According to transition-state theory on r2SCAN+rVV10, the reaction PH3(g) → PH2* + H* (dissociative adsorption) at the two atoms of the upper terrace's last dimer (bare Si and bare Si) on clean 2×1-reconstructed Si(001) surface containing rebonded SB steps (4.73 nm² surface cell) (remark: this method missed its lab check on barriers; a bare dimer is flat rather than buckled in some state; the steps were kept buckled, though a level form with spins is lower in some methods) has a log10 of the rate constant of crossing the barrier in s⁻¹ (from the adsorbed state, 1000 °C) of 9.3.

According to transition-state theory on RPBE//r2SCAN+rVV10, the reaction O-Hf(OMe)3* → O-HfH(OMe)2* + H2C=O (β-hydride elimination; following O-H* + Hf(OMe)4 → O-Hf(OMe)3* + MeOH; the grafted Hf is bonded to one O and one OH of the surface) on α-cristobalite SiO$_2$(101) with 4.9 Q3 silanols (single Si-OH) per nm² (1.63 nm² surface cell) (remark: not checked against measurements; the products lie above the transition state; the saddle may be that of another motion) has a log10 of the rate constant of crossing the barrier in s⁻¹ (100 °C) of -19.8, a log10 of the rate constant of crossing the barrier in s⁻¹ (200 °C) of -12.9, a log10 of the rate constant of crossing the barrier in s⁻¹ (300 °C) of -8.4 and a log10 of the rate constant of crossing the barrier in s⁻¹ (400 °C) of -5.2.